When trigonal ordered Ta0.5Nb1.5Mo (P-3m1) is calculated with PET-OMat-S (machine-learned potential), the v_t (polycrystal) is 1.723 km s⁻¹ and the elastic-constant Debye temperature T_D is 225.1 K.
We ran HSE06 on a nanosheet of SbSe4V and found that its theoretical bandgap energy is 0.0 eV.
When a neutral N antisite on the C site (N_C) (site 2 of 2) in orthorhombic CNNb2 (Imma) (32-atom cell) is calculated with PBEsol, the density of electronic states g(E) within roughly 0.4 eV on either side of the Fermi level is 0.382 states/eV per atom.
When N incorporated on the O sublattice (N_O) in a sheet of thallous oxide (Tl2O) (6.25% N) is calculated with r2SCAN, the total spin magnetic moment of the cell is 1 Bohr magnetons and the maximum local spin moment is 0.641 Bohr magnetons.
When monoclinic ordered Hg0.75Mg0.125Zn0.125S0.75Se0.25 (Cm) is calculated with PET-MAD-S 1.6 (machine-learned potential), the bulk modulus K is 54 GPa.
We ran LDA on InGaSeTe (Cm) and found that its cell volume per atom is 29 Å3/atom.
We ran PBE+D3(BJ) on a sheet of BiSbSe2Te (R3m) (2 layers) and found that its cleaving energy is 0.5 J m⁻².
When rhombohedral ordered Ge0.25Sn0.125Si0.625 (R3m) is calculated with PET-OMAD-S (machine-learned potential), the E_form is 0.1 eV atom⁻¹.
We ran PET-OMat-S (machine-learned potential) on rhombohedral CdPbTe2 (R-3m) and found that its arithmetic mean of the Voigt and Reuss shear moduli is 14.93 GPa, its polycrystalline Young's modulus (Hill) is 39.90 GPa, its elastic modulus C11 is 58.89 GPa, its elastic modulus C12 is 30.92 GPa, its elastic modulus C13 is 31.53 GPa and its elastic modulus C33 is 60.10 GPa.
When neutral Cu at an interstitial site (Cu_i) in trigonal Ba2O3Sr (P-3m1) (24-atom cell) is calculated with PBE, the maximum atomic displacement in the host lattice is 0.637 Å.
When Si5C7 (Cm) is calculated with r2SCAN, the density of electronic states g(E) within roughly 0.4 eV on either side of the Fermi level is 0.085 states/eV per atom.
We ran AM05 on the (110) facet of chalcopyrite-type zinc tin antimonide (4.4 Å film) and found that its surface energy σ is 0.4 J m⁻².